We ran r²SCAN+rVV10 on a top Hf atom (originally bonded to 4 O and 3 Cl) carrying 2 THF on chlorinated m-HfO$_2$($\bar{1}$11), Cl areal density 9.2 × 10¹⁴ cm⁻² (lateral cell area of 1.31 nm²) (remark: a state may be metastable; crowded by its periodic images; includes the strain of a crowded layer) and found that its Bader partial charge on the hafnium atom is 2.56 e, its total Bader charge on the ligands is 0.18 e, its outward displacement of the Hf atom is 4.53 Å, its minimum bond length of the Hf atom to the surface is 2.54 Å and its number of unbroken bonds between the Hf atom and the surface is 1.
We ran r²SCAN+rVV10 on a top Hf atom (originally bonded to 6 F) carrying 2 I (the surface has 2 F fewer) on HfF$_4$ in amorphous form (lateral cell area of 1.39 nm²) (remark: one site of one small amorphous model) and found that its Bader partial charge on the hafnium atom is 2.54 e, its total Bader charge on the ligands is -0.96 e, its outward displacement of the Hf atom is 0.04 Å, its minimum bond length of the Hf atom to the surface is 2.06 Å and its number of unbroken bonds between the Hf atom and the surface is 4.